| formula | symmetry | system | theory | remark | substitutional energy [eV] |
|---|---|---|---|---|---|
| laitakarite (Bi4Se3) | - | Sn substitutional on Bi (next to 6 Se), 1 in 16 | PBE+D3(BJ) | - | -0.17 |
| Mg2ZnO3 | P-3m1 | Ga substitutional on Zn, 1 in 4 | PET-OMat-S (machine-learned potential) | - | 1.41 |
| zinc-blende InSb | F-43m | Cd substitutional on In, 1 in 16 | PET-OMat-S (machine-learned potential) | - | 0.35 |
| Cu | Fm-3m | Co substituting for Cu, 1 in 27 | DFT (PBE) | - | 0.62 |
| ordered Mg0.5Cd0.5SnO3 | R3 | Ga substitutional on Sn (site 1 of 2), 1 in 8 | vdW-DF-cx | doubtful: it includes the strain energy of another functional's geometry | 1.29 |
| SnCuO2 | P4mm | Cd substitutional on Cu, 1 in 8 | PET-OMAD-S (machine-learned potential) | doubtful: it includes the strain energy of another functional's geometry | -0.88 |
| Te | P3121 | substitutional As dopant, 1 in 27 | DFT (PBE) | doubtful: the k-mesh, or the interpolation on it, may be too coarse | 0.36 |
| Ta2S5 | Pmmn | W substitutional on Ta, 1 in 8 | DFT (PBE) | doubtful: it includes the strain energy of another functional's geometry | 1.71 |
| Ga2CO | R3m | N substituting for O, 1 in 7 | r2SCAN+rVV10 | - | 1.89 |
| CdZnTe2 | P3m1 | Sb substituting for Cd (site 3 of 3), 1 in 12 | r2SCAN+D3(BJ)-ATM | doubtful: it includes the strain energy of another functional's geometry | 2.82 |
| ordered Sb2S1.5Te1.5 | - | Pb substitutional on Sb (site 2 of 2) in a sheet, 1 in 8 | DFT (PBE) | doubtful | -0.11 |
| galena (PbS) | Fm-3m | Se substituting for S, 1 in 16 | r2SCAN meta-GGA | - | 0.06 |
| 1T-PtSe2 | P-3m1 | Cl substitutional on Se, 1 in 18 | DFT (PBE) | doubtful: it includes the strain energy of another functional's geometry | 0.38 |
| In2PSb | P-4m2 | Sn substituting for Sb, 1 in 8 | DFT (PBEsol) | - | 0.76 |
| NaCrSe2 | R-3m | Cd substituting for Na, 1 in 7 | SevenNet-0 (machine-learned potential) | - | 1.44 |
| Cd3ZnS2Se2 | P3m1 | Ga substituting for Zn, 1 in 4 | r2SCAN meta-GGA | - | 1.10 |